Computed values

a Si dangling bond (backed by two N and one O) with added F near the interface of Si2N2O on Si(001) (3.4 Å deep in a-Si2N2O, measured from interface 2) was studied in HISS (remark: one site in one model; shallow levels aren't counted; a lower structure may be missing), where its stable charge across the gap of Si equals 0.00 e.

an O_3≡Si• defect near the SiO2/Si(001) interface (model 3) (3.6 Å deep in a-SiO2, measured from interface 2) was studied in r2SCAN meta-GGA (remark: one site in one model; shallow levels aren't counted), where its stable charge across the gap of Si equals 0.00 e.

Within r2SCAN meta-GGA, V_O near the HfSiO4/Si(001) interface (d = 0.4 Å into a-HfSiO4 from interface #1, Si(001) (upper face)/HfSiO4, site CN = 1 (Hf) + 1 (Si)) (remark: one site in one model; shallow levels aren't counted) is found to have a stable charge across the gap of Si of 0.00 e.

Within r2SCAN meta-GGA, an N dangling bond (backed by two Si) with O in place of the N near the interface of Si4O5N2 on Si(001) (4.5 Å deep in a-Si4O5N2, measured from interface 2) (remark: one site in one model; shallow levels aren't counted) is found to have a stable charge across the gap of Si of 0.00 e.

a Si dangling bond (backed by three Si) with added SH near the interface of HfO2 on Si(001) (depth 0.6 Å in the Si, upper (001) face against HfO2, interface 1) was studied in r2SCAN meta-GGA (remark: one site in one model; shallow levels aren't counted; a lower structure may be missing), where its stable charge across the gap of Si equals 0.00 e.

an N DB with two Si back bonds near the Si3N4/(001) Si interface (Si side of interface 2, d = 0.1 Å) was studied in TASK (remark: one site in one model; shallow levels aren't counted), where its stable charge across the gap of Si equals -1 e.